SevenNet-0 (machine-learned potential) predicts that Bi₂CaO₆Ti in R3 has an elastic constant C44 of 28.07 GPa, a Poisson's ratio (Hill average) of 0.323, a longitudinal speed of sound in a polycrystal of 4.024 km/s, a transverse speed of sound in a polycrystal of 2.056 km/s and an elastic Debye temperature of 281.2 K. SevenNet-0 (machine-learned potential) predicts that Co₂FeGa₃ in P4/mmm (under biaxial strain of +3% in the (001) plane) has a volume of 12.4 Å³ per atom. DFT-PBEsol gives C₄V₂WZr in C2/m (remark: without LO-TO splitting) a top optical phonon of 701 cm⁻¹. PET-OMat-S (machine-learned potential) gives Fe₄Pd₄Pt₅ in I4/m a shear modulus (Hill average) of 65.19 GPa, a Young's modulus (Hill average) of 175.0 GPa, an elastic constant C11 of 247.1 GPa, an elastic constant C12 of 164.6 GPa, an elastic constant C13 of 155.1 GPa and an elastic constant C33 of 227.7 GPa. In experiments on unstrained SnO2 (tetragonal, P42/mnm), the refractive index is 1.997 (293 K). TASK gives α-PbO2-type stannic oxide (uniaxial ε_[001] = +2.4%, ε⊥ = 0) an onset of strong absorption (10 per μm) of 4.788 eV, a reflectance at 589 nm of 9.621 %, a refractive index at 589 nm of 1.899, an extinction coefficient at 589 nm of 0.000, a refractive index at 193 nm of 2.120 and an extinction coefficient at 193 nm of 0.377. BEEF-vdW gives Ge₄La₂Mn₃Zn in P4̄m2 a calculated band gap of 0.00 eV. DFT (LDA) predicts that α-cristobalite GeO2 in P41212 has a mean electron mass of 0.44 electron masses. MACE-MPA-0 (machine-learned potential) gives Al₄CoIr₂Ni in P4/mmm a shear modulus (Hill average) of 101.1 GPa, a Young's modulus (Hill average) of 262.0 GPa, an elastic constant C11 of 362.9 GPa, an elastic constant C12 of 113.3 GPa, an elastic constant C13 of 164.7 GPa and an elastic constant C33 of 311.9 GPa. DFT-PBEsol gives Ta3Ni4 in I4/mmm (-1% uniaxial strain along [100]) a volume of 13.5 Å³ per atom. r2SCAN+D3(BJ) predicts that Cl₁₀H₆Pb₄Si₄ in P1̄ (-3.6% [100] uniaxial strain) has an energy relative to the unstrained cell of 1.662 meV/atom and a uniaxial stress, positive in tension of -0.506 GPa. DFT-PBEsol gives Al₄RhScSn in P4/mmm an elastic constant C33 of 189.6 GPa, an elastic constant C44 of 38.34 GPa, a Poisson's ratio (Hill average) of 0.293, a longitudinal speed of sound in a polycrystal of 5.799 km/s, a transverse speed of sound in a polycrystal of 3.135 km/s and an elastic Debye temperature of 400.2 K. SevenNet-0 (machine-learned potential) gives Ag₂Cl₅In in Cmcm a lowest optical phonon at the zone centre (negative if imaginary) of 17.83 cm⁻¹. rSCAN gives Cl₂HgSSb₂Se in Cm (under biaxial strain of -2% in the (100) plane) a calculated smallest direct gap of 1.486 eV. DFT-HSE06 gives Sr3Sc2O5Te in P4/mmm an elastic constant C33 of 111.4 GPa, an elastic constant C44 of 41.29 GPa, a Poisson's ratio (Hill average) of 0.266, a longitudinal speed of sound in a polycrystal of 5.608 km/s, a transverse speed of sound in a polycrystal of 3.164 km/s and an elastic Debye temperature of 404.7 K. DFT-HSE06 gives AgAlInLiS₄ in I4̄ a calculated smallest direct gap of 3.080 eV, a shear modulus (Hill average) of 20.72 GPa, a Young's modulus (Hill average) of 54.71 GPa, an elastic constant C11 of 67.69 GPa, an elastic constant C12 of 39.93 GPa and an elastic constant C13 of 43.55 GPa. DFT-r2SCAN gives CoOsZr₂ in R3̄m (under biaxial strain of +3% in the (110) plane) (remark: not the ground state) a density of states within about 0.4 eV of the Fermi level of 0.524 states/eV per atom, a largest spin moment on one atom of 1.649 μB, an energy relative to the unstrained cell of 24.88 meV/atom and a mean in-plane stress, positive in tension of 7.346 GPa.